DD-r2SCANH with spin-orbit coupling run on Cu2BeSiSe2S2 (Pc) finished: calculated VBM–CBM gap = 3.1 eV
r2SCAN run on cubic MoMnCo₂ (Fm3̄m) finished: highest magnetic moment on any atom = 3.51 μB, saturation magnetic polarisation Js = 1.55 T, absolute value of the spin polarization at EF = 28 %, energetic preference for ferromagnetism over the lowest-lying alternative ordering = 110 meV per magnetic atom